| Formula | Symmetry | Functional | Interband part of Im ε(ω) at a photon energy of 0.5 eV | Interband part of Im ε(ω) at a photon energy of 0.75 eV | Interband part of Im ε(ω) at a photon energy of 1 eV | Interband part of Im ε(ω) at a photon energy of 1.25 eV | Interband part of Im ε(ω) at a photon energy of 1.5 eV | Interband part of Im ε(ω) at a photon energy of 2 eV |
|---|---|---|---|---|---|---|---|---|
| tetragonal La₂MgRh₃P₄ | P-4m2, tetragonal | r2SCAN | 43 | 23 | 24 | 20 | 13 | 11 |